formula & space group & system & theory & remark & result \\
\hline
the gas-phase protolysis In(CH3)3 + CH3CH2OH → In(CH3CH2O)(CH3)2 + CH4 & - & - & transition-state theory with Eckart tunneling on r²SCAN-D4//ωB97X-D3(BJ) & the same calculation in ωB97M-V missed its lab check on rates & log10(k$_∞$/cm³ molecule⁻¹ s⁻¹) at 100 °C -16.6; log10(k$_∞$/cm³ molecule⁻¹ s⁻¹) at 200 °C -16.3; log10(k$_∞$/cm³ molecule⁻¹ s⁻¹) at 300 °C -16.1; log10(k$_∞$/cm³ molecule⁻¹ s⁻¹) at 400 °C -15.9 \\
carbon dangling bond with three silicon back bonds near the interface between SiO$_2$ and the polar surfaces of 4H-SiC & - & 0.8 Å into the 4H-SiC from interface 2, the C face, (000-1), of 4H-SiC against SiO2, total charge 0, reaction: C• + H2 → C-H + H & r²SCAN+rVV10 & one path at one site in one model; the same calculation in HSE06 missed its lab check & reaction energy from isolated reactants to isolated products 0.35 eV \\
organosilicate glass (SiCOH) with one methyl group to each Si (modelled as Si22C22O33H66) & - & one Cl2 molecule, at one cell's lowest site, centred 2.2 Å from the nearest atom of the undisturbed glass, closest contact Cl to O 2.58 Å & r²SCAN on r²SCAN+rVV10 geometries & not checked against measurements; the glass is a bond-switching model; for the intact gas, which may also react with the glass & ΔE$_{sol}$ (free gas → dissolved state, negative if exothermic) -0.03 eV \\
amorphous In-Ga-O with In:Ga = 1:2 & - & In atom (bonded to 5 O at 2.07 to 2.39 Å), undefected host, quenched structure no. 4 & HSE06 on r²SCAN geometries & such values missed their lab check, which had only other elements; a learned potential made the glass; the sign means little, as η is near 1 & ¹¹⁵In quadrupole coupling C_Q (eQV_zz/h) 138 MHz \\
non-crystalline In$_2$O$_3$ & - & O atom (neighbours In at 2.05 Å (which has 6 O), In at 2.14 Å (6 O), In at 2.24 Å (7 O), In at 2.57 Å (6 O)), quenched structure 6, no defects, broadening of 1 eV, energy axis shifted so the ZnO peak matches experiment & r²SCAN with half a core hole & not checked against measurements; a learned potential made the glass & X-ray absorption cross-section σ at O K-edge peak 1 of 3 1.26 Mb; oxygen K-edge photoabsorption cross section at peak 2 of 3 0.96 Mb; maximum cross-section of the 3rd of 3 peaks in the O K-edge absorption spectrum 0.93 Mb \\
amorphous In-Ga-O with In:Ga = 2:1 & - & Ga atom (bonded to 4 O; 3.74 Å from the defect) at an O vacancy (charge +2; the missing O was bonded to 3 In; nearest metals In at 1.8 Å, In at 2.1 Å, In at 2.5 Å, In at 3.3 Å and Ga at 3.3 Å) & r²SCAN & not checked against measurements; a learned potential made the glass; includes a lasting rearrangement of the glass; without the cell's charged background, about 0.2 eV higher per unit of positive charge; with the core hole its sign may differ & initial-state contribution to the Ga 1s binding energy shift from the average over Ga atoms in the defect-free film -0.15 eV; initial-state Ga 1s core-level binding energy shift relative to the same atom in the defect-free structure -0.15 eV \\
a-In–Ga–Zn–O with cation ratio In:Ga:Zn = 2:3:1 & - & In atom (with a share of the trapped electrons; neighbours O at 2.12, 2.15, 2.23 and 2.42 Å; nearest metal In at 2.95 Å; 1.82 Å from the defect) at an O vacancy with one H 3.4 Å away (charge -1; as H on metal; the missing O was bonded to 2 In, 1 Ga and 1 Zn; the metals nearest to the vacant site are In at 1.5 Å, In at 1.8 Å, In at 2.6 Å, In at 2.8 Å and Ga at 3.4 Å) & r²SCAN ΔSCF & not checked against measurements; a learned potential made the glass; metals trap two of the electrons, and in HSE06 such forms are almost never as stable as charge +1; without the cell's charged background, about 0.2 eV higher per unit of positive charge & indium 3d core-level binding energy minus its mean value in the film without defects 0.21 eV \\
amorphous Ga-Zn-O with Ga:Zn = 1:2 & - & O atom (neighbours Ga at 1.81 Å (which has 3 O), Ga at 1.85 Å (4 O), Zn at 1.92 Å (3 O); 2.54 Å from the defect) at an O vacancy (charge 0; the missing O was bonded to 3 Ga and 1 Zn; nearest metals Ga at 1.6 Å, Ga at 1.7 Å, Ga at 2.1 Å, Zn at 2.4 Å and Ga at 3.1 Å) & r²SCAN with half a core hole & such values missed their lab check; a learned potential made the glass & oxygen K-edge absorption threshold shift ΔE relative to the same atom in the absence of the defect -0.85 eV; centre-of-gravity shift of the O K-edge absorption spectrum with respect to the same atom in the defect-free cell -0.16 eV \\
platinum impurity at the CSL Σ3 (112)[1-10] symmetric tilt boundary in face-centred cubic rhodium & - & area per solute atom of 0.71 nm² & r²SCAN & only its sign was checked against measurements & change in ideal work of separation per segregant atom, Rice-Wang thermodynamic model, segregant remaining at its as-fractured site (negative if embrittling) -0.17 eV; ΔW$_{sep}$ (solute at its as-cleaved surface site) -0.04 J/m2 \\
a-In–Ga–Zn–O with cation ratio In:Ga:Zn = 3:2:1 & - & In atom (bonded to 5 O; to 6 O without the defect; 3.05 Å from the defect) at an O vacancy holding two H (charge 0; as two H on metals; the missing O was bonded to 2 In, 1 Ga and 1 Zn; nearest metals Zn at 1.7 Å, Ga at 2.0 Å, In at 2.8 Å, In at 2.8 Å and In at 3.2 Å) & r²SCAN & such values missed their lab check, which had only other elements; a learned potential made the glass; includes a lasting rearrangement of the glass & ¹¹⁵In quadrupole coupling C_Q (eQV_zz/h) 314 MHz; asymmetry η$_Q$ of the quadrupole coupling tensor 0.62 \\
Si-rich antiphase boundary on (0 0 1) with displacement vector 1/3[0 0 1] in C11b WSi2 & - & - & RPBE & not checked against measurements & anti-phase boundary energy with μ_Si set to that of elemental silicon 3.245 J/m2 \\
H-terminated Ge(110) (one H per surface Ge atom) & - & etch step (*Ge)(*GeH)2GeH + NF2(g) → (*Ge)(*GeH)2Ge• + NHF2(g) (NF2• taking H), 1.36 nm² surface cell & HSE06-D3(BJ)//r²SCAN+rVV10 & this method missed its lab check on barriers; semilocal DFT tends to lower or remove radicals' barriers & reaction barrier measured from the adsorbed initial state 0.33 eV; saddle-point energy relative to the separated-reactant asymptote 0.23 eV; reverse barrier from the adsorbed products 0.61 eV; effective activation energy E$_a$,eff (largest rise from any state to any subsequent state, desorption included) 0.33 eV \\
AlHCl/NiAl(100) (Al-terminated) & - & - & rev-vdW-DF2 & this method missed its lab check & energy of formation from Al(s) and HCl(g) -2.47 eV \\
Mo substituting for Co at the coincidence interface of Si-terminated CoSi2(111) with Ru(0001) & - & one solute atom per 0.86 nm², matched at 7:13 surface cells, rotated by 5.2°, Ru strained by 2% and 2% & r²SCAN & this method missed its lab check; an idealized interface, with no sites tried inside the Ru; the conductor would break within itself first & change in Griffith work of interfacial separation per solute atom (Rice-Wang, negative if embrittling), solute on the CoSi$_2$ fracture surface 0.90 eV; segregation-induced change in W$_{sep}$ per unit area (solute staying on the CoSi$_2$ fracture surface) 0.17 J/m2 \\
added hydrogen atom in amorphous Ti$_{47}$N$_{33}$O$_{20}$ & - & average over structural realizations & r²SCAN on a learned potential's geometries & a learned potential made the glass; too high, as those sites weren't relaxed in DFT & median site energy of the other sites relative to the most stable site 1.75 eV \\
first transition state in the aqueous oxidation of the Si-C bond of Si(OH)2F-CH2SiH3 (a cluster model of SiC or SiCO) by HO2⁻ & - & 3 further explicit waters, etchant at 1 mol/L, multistep oxidation; at this point: Si-O forms & B3LYP-D4/C-PCM & - & length of the Si–C bond to the leaving group 1.858 Å; magnitude of the imaginary frequency ν‡ 96 1/cm; interatomic distance r(Si-O) for the developing bond 2.416 Å; ∠(incoming group···central atom–leaving group) 82 deg \\
amorphous In-Ga-Zn oxide (In:Ga:Zn = 1:3:6) & - & Zn atom (neighbours O at 1.93, 2.03 and 2.32 Å; H at 1.62 Å; nearest metal Zn at 2.79 Å; 1.62 Å from the defect) at interstitial H (charge -1; as H on metal; nearest metals Zn at 1.6 Å, Zn at 1.8 Å, Ga at 2.5 Å, Zn at 3.1 Å and Zn at 3.3 Å) & HSE06 ΔSCF on r²SCAN geometries & not checked against measurements; a learned potential made the glass; usually not the lowest form at this charge; without the cell's charged background, about 0.2 eV higher per unit of positive charge & zinc 2p core-level binding energy minus its mean value in the film without defects 0.27 eV \\
h-BN & P63/mmc & C on B's site next to a vacancy of B, at the measured lattice, charge -1, Cs symmetry, local vibrational mode: the only one, mainly a stretch of N-C & HSE & - & harmonic wavenumber 1691 1/cm \\
combined attack of HF and H$_3$O⁺ on a SiH$_3$-GeH$_3$ cluster representing SiGe with Si–Ge bond rupture in aqueous medium & - & 3 extra explicit H2O, [preassociated etchant] = 1 M, direct route, no adduct & DLPNO-CCSD(T)/CBS//B3LYP-D4 plus ωB97M-V/SMD solvation & this method missed its lab check; ωB97M-V's barriers for Ge and SiGe are far above those from measured etch rates & ΔG‡ at 25 °C (maximum rise in G from the reactants or any prior minimum) 127.3 kJ mol⁻¹; log10 of the pseudo-first-order Eyring rate constant per bond in s⁻¹ at 25 °C and 1 mol/L preassociated etchant -9.5 \\
iridium oxide & P4$_2$/mnm & vacancy-mediated migration of Zr, occupying the Ir lattice site, associated with a missing Ir atom & r²SCAN & not checked against measurements; a structure wasn't relaxed in its final electronic state & impurity–vacancy binding energy (positive if attractive) 0.24 eV \\
Zr at the coincidence interface of Mo(110) with N-terminated TiN(111) & - & one solute atom per 0.98 nm², matched at 14:13 surface cells, rotated by 0.8°, TiN strained by 0.2% and -2.7% & GGA-PBEsol & the same calculation in r2SCAN missed its lab check; an idealized interface, with no sites tried inside the TiN; the fracture surfaces are metastable & change in Griffith work of interfacial separation per solute atom (Rice-Wang, negative if embrittling), solute on the TiN fracture surface -3.46 eV \\
antiferrodistortive STO & - & (V$_{O}$ + Mg$_{Ti}$) complex, charge 0, on the O site with 2 Ti at 1.96 Å and 4 Sr at 2.76 Å, atom: Mg with 5 O at 1.93 to 2.00 Å, part of the defect & HSE06 ΔSCF on r²SCAN geometries & such values missed their lab check, which had only other elements; the frozen core may make Mg's shifts 10 to 20% too large & Mg 2p BE shift referenced to the magnesium-on-titanium defect with charge -2 0.39 eV \\
diamond cubic Si & Fd-3m & Au on Si's site next to interstitial C, net spin 1 μB at charge 0 and 0 μB at charge -1 & r²SCAN + one-dimensional multiphonon theory with HSE06 coupling & the spin is unsure; the same atoms are lower as another defect; may be a broken-symmetry spin state; from an extrapolated curve; other routes probably dominate; such values missed their lab check badly, and real capture can be far faster & direct MPE electron capture cross section at 300 K (initial charge 0) 4.7e-20 cm² \\
o-Hf$_{0.5}$Zr$_{0.5}$O$_2$ (Pca2₁, polar) & - & Hf$_{16}$Zr$_{16}$O$_{64}$ SQS (one configuration), (101) film strained biaxially by +3%, collective polarization reversal with role reversal of polar and spacer layers & GGA-PBEsol & not checked against measurements & P$_s$ = ΔP/2 along the c axis 43.8 μC/cm² \\
hydroxylated monoclinic HfO2(-111), with 2.3 terminal OH and 2.3 bridging OH per nm², after 4.6 exchanges per nm² of OH for Cl & - & one impact of a neutral 25 eV Ar atom, incident along the normal, on a line that passes 0.71 Å from Cl 1.5 Å above the top and 0.86 Å from Hf 0.8 Å below the top, slab at 0 K, depths below the host's highest atom, negative above it & r²SCAN molecular dynamics & one trajectory, not a mean & projectile d$_{NN}$ (t = 1.2 fs) 3.69 Å; projectile d$_{NN}$ (t = 7.1 fs) 3.06 Å; projectile d$_{NN}$ (t = 13 fs) 2.44 Å; projectile d$_{NN}$ (t = 19 fs) 1.91 Å; projectile d$_{NN}$ (t = 24.2 fs) 1.71 Å; projectile d$_{NN}$ (t = 27.2 fs) 1.76 Å \\
In(OH)$_2$(H$_2$O)–AsH$_2$ + H2O (aqueous In–As cleavage, InAs cluster model) & - & hydrolytic cleavage in neat water with 2 additional explicit waters & r²SCAN-D4/SMD//B3LYP-D4 & this method missed its lab check; the metal has fewer neighbors than in many solids, so may react far more easily than its film; the metal may hold too few waters; ωB97M-V's barriers on metals are below measured ones & ΔG‡ at 25 °C (maximum rise in G from the reactants or any prior minimum) 93.4 kJ mol⁻¹; log10(k$_{Eyring}$/s⁻¹) per bond at 25 °C in pure water -3.6 \\
bare (110) face of GaAs with −3.0% strain parallel to the surface & - & neutral P atom on As's site, 1.27 nm² surface cell & r²SCAN+rVV10 & this method missed its lab check & E$_{seg}$(6→surface), negative = favourable 0.25 eV; E$_{seg}$(6→2), negative = favourable 0.01 eV; E$_{seg}$(6→3), negative = favourable 0.04 eV; E$_{seg}$(6→4), negative = favourable 0.00 eV \\
non-crystalline Ru$_{48}$Al$_{12}$N$_{40}$ & - & melt-and-quench method & r²SCAN on PBEsol geometries & some light atoms bonded to each other; not fully relaxed; a learned potential made the glass & total DOS per atom at the Fermi energy 0.54 states/(eV atom) \\
4H-silicon carbide & - & (Cl$_{C}$ + B$_{Si}$) complex, 4H polytype, charge +1, spin 1/2, on the hexagonal site of C and the quasi-cubic site of Si, about C1 symmetry, nucleus: Si with 4 C at 1.89 to 1.91 Å and 1 Si at 2.64 Å, 2.64 Å from the atom with the most spin & PBEsol on HSE06 geometries & the isotropic part lacks core polarization & A$_{iso}$(²⁹Si) -2.83 MHz; b(²⁹Si) (A∥ = a + 2b) -1.55 MHz \\
O vacancy with 2 added H atoms near the amorphous Al$_2$O$_3$/amorphous SiO$_2$ interface & - & z = 2.6 Å into amorphous Al$_2$O$_3$, with z = 0 at interface 1 & HSE & one site in one model; not checked against measurements & binding energy, positive = bound, referenced to 2 separate H interstitial atoms 2.1 Å into the amorphous Al$_2$O$_3$, at E$_F$ = E$_C$(a-Al$_2$O$_3$) -0.46 eV \\
Ga_i in amorphous TiO$_2$ & - & charge state +3, averaged over the lowest-energy site in each cell & r²SCAN & this method missed its lab check; a learned potential made the glass & nearest-neighbour distance from Ga 1.85 Å \\
HZO & Pc & (Ti$_{Hf}$ + Sc$_{Hf}$) complex, polar orthorhombic phase, Hf and Zr in alternate (001) planes, charge 0, spin 1/2, about C1 symmetry, nucleus: O with 1 Ti at 1.86 Å, 1 Zr at 2.26 Å and 1 Hf at 2.41 Å, 2.4 Å from the atom with the most spin & DD-PBE0 on HSE06 geometries & a lower, rearranged state exists & ¹⁷O isotropic hyperfine coupling constant -24.3 MHz; uniaxial hyperfine constant b of the oxygen-17 nucleus (A∥ = a + 2b) -28.8 MHz; spin density integrated over the atom's Voronoi cell 0.176 electrons \\